Computed values

Compound; Case; Method; Remark; Result
TiSi2O6 glass; reaction Si-O + H2O → Si-OH + H-O of one molecule with one Si-O bond, attack on Si bonded to 4 O, cleaving one typical 1.61 Å bond to O that bridges 2 Si at 134°; transition-state theory on r2SCAN+rVV10; "not checked against measurements; a learned potential made the glass; other bonds change too; may be several orders of magnitude too high; the search is unsure in glasses with a metal; includes the molecule's move from another atom, where it may react more easily; rough, as the saddle's unstable mode wasn't resolved; the attacked bond doesn't fully break; no tunnelling or back reaction"; log10 of the rate constant in s⁻¹ (once the molecule is beside the bond, 25 °C) -22.9
HfO2 (amorphous, 6.7 surface F per nm²); "C atom (bonded to 3 H and C; C-C 1.52 Å) of intact adsorbed Ru(EtCp)2, surface concentration Γ = 0.84 nm⁻²"; r2SCAN ΔSCF on r2SCAN+rVV10 geometries; "its lab check passed, but had no case like this; one small patch, and a learned potential made the glass; the surface is metastable, as it has a lower form"; core-level C 1s binding energy (from the vacuum level of the adsorbate-free surface, calibrated to one measured line) 290.02 eV